According to PBEsol, Pb₃SSeTe (110) (I4mm, #107) (9.3 Å film) has a mean nearest-neighbour distance of 2.881 Å, a vertical distance between the film's topmost and bottommost nuclei of 6.373 Å and a shortest nearest-neighbor distance of 2.727 Å.

At the PBEsol level, HfZrO₄ (001) (P2₁/m, #11) (7.1 Å film) (remark: doubtful: the cells may differ in a second way, such as a distortion that only some of them made, so their differences needn't come from the stated change) shows a mean nearest-neighbour distance of 2.004 Å, a vertical distance between the film's topmost and bottommost nuclei of 5.669 Å and a shortest nearest-neighbor distance of 1.978 Å.

According to PBE, a (0001)-oriented slab of Pb (about 15 Å thick, with Ge for the outermost Pb) has a mean nearest-neighbour distance of 3.155 Å, a vertical height h between the lowest and highest atoms of 10.67 Å and a distance from a substituted site to the nearest host atom in the film of 3.068 Å.

At the r2SCAN level, CdO (001) (Fm3̄m, #225) (9.4 Å film) shows a mean nearest-neighbour distance of 2.355 Å, a vertical distance between the film's topmost and bottommost nuclei of 7.094 Å and a shortest nearest-neighbor distance of 2.348 Å.

At the PBE level, Ni₂GeSi (100) (Pmn2₁, #31) (5.1 Å film) shows a mean nearest-neighbour distance of 2.288 Å, a vertical distance between the film's topmost and bottommost nuclei of 3.368 Å and a shortest nearest-neighbor distance of 2.244 Å.

At the PBE level, the (11-20) surface of Zn2SSe (P3m1) (4.0 Å film) shows a mean nearest-neighbour distance of 2.314 Å, a vertical distance between the film's topmost and bottommost nuclei of 2.513 Å and a shortest nearest-neighbor distance of 2.260 Å.

According to PBEsol, In₂PSb (112̄0) (P3m1, #156) (8.7 Å film) has a mean nearest-neighbour distance of 2.590 Å, a vertical distance between the film's topmost and bottommost nuclei of 7.632 Å and a shortest nearest-neighbor distance of 2.499 Å.

According to PBEsol, C54 TiSi₂ (110) (Fddd, #70) (8.2 Å film) has a mean nearest-neighbour distance of 2.496 Å, a vertical distance between the film's topmost and bottommost nuclei of 7.042 Å and a shortest nearest-neighbor distance of 2.475 Å.

According to PBEsol, a (001)-oriented slab of Fe₂CoO₃ (about 13 Å thick, with Ni for the outermost Fe) has a mean nearest-neighbour distance of 2.056 Å, a vertical height h between the lowest and highest atoms of 10.48 Å and a distance from a substituted site to the nearest host atom in the film of 2.026 Å.

According to PBE, W (111) (Im3̄m, #229) (4.6 Å film) has a mean nearest-neighbour distance of 2.500 Å, a vertical distance between the film's topmost and bottommost nuclei of 3.160 Å and a shortest nearest-neighbor distance of 2.441 Å.

At the r²SCAN+D3(BJ) level, a nanosheet of SnGeS₄ (I4₁/a, #88) (1 layer) shows a mean nearest-neighbour distance of 2.259 Å, a vertical height h between the lowest and highest atoms of 2.925 Å and an a-axis lattice constant of 5.098 Å.

At the PBE level, the (100) surface of ZrO2 (P42/nmc) (5.4 Å film) shows a mean nearest-neighbour distance of 2.063 Å, a vertical distance between the film's topmost and bottommost nuclei of 4.008 Å and a shortest nearest-neighbor distance of 2.023 Å.

According to PBEsol, CoPd (112̄0) (P6̄m2, #187) (7.9 Å film) has a mean nearest-neighbour distance of 2.430 Å, a vertical distance between the film's topmost and bottommost nuclei of 6.861 Å and a shortest nearest-neighbor distance of 2.322 Å.

At the PBE level, the (110) surface of NaTl (Pm-3m) (10.9 Å film) shows a mean nearest-neighbour distance of 3.356 Å, a vertical distance between the film's topmost and bottommost nuclei of 9.229 Å and a shortest nearest-neighbor distance of 3.339 Å.

According to PBEsol, B2 CoAl (110) (10.0 Å film) has a mean nearest-neighbour distance of 2.422 Å, a vertical distance between the film's topmost and bottommost nuclei of 8.226 Å and a shortest nearest-neighbor distance of 2.380 Å.

At the PBE level, HfPdBi (110) (I4mm, #107) (7.2 Å film) shows a mean nearest-neighbour distance of 2.809 Å, a vertical distance between the film's topmost and bottommost nuclei of 5.015 Å and a shortest nearest-neighbor distance of 2.634 Å.